With HSE06 ΔSCF, we obtain for a Si atom (bonded to 4 Si at 2.31 to 2.35 Å; 4.0 Å from the defect's centre; 4.2 Å into the Si from the interface) at a Si vacancy (charge 0; 0.9 Å into the Si from the interface) in a stack of SiO2 on Si(111) (remark: atoms' shifts narrowly missed their lab check; one small model of the interface; the frozen core made Si's shifts 12% too large in test molecules) a core-level Si 2p binding-energy shift (relative to the mean line inside the Si without the defect) of -0.19 eV.
With HSE06 ΔSCF on r²SCAN geometries, we obtain for the (S_{C} + C_{Si}) complex in 4H-SiC (4H polytype, charge 0, on the C site with 4 Si at 1.88 to 1.90 Å and the Si site with 4 C at 1.88 to 1.89 Å, atom: Si with 3 C at 1.85 Å and 1 S at 2.14 Å, 2.1 Å from the defect) (remark: such values missed their lab check; the frozen core may make Si's shifts 10 to 20% too large) a core-level Si 2p binding-energy shift (relative to the same site in the perfect crystal) of 0.48 eV and a core-level Si 2p binding-energy shift (relative to the mean over Si's sites in the perfect crystal) of 0.50 eV.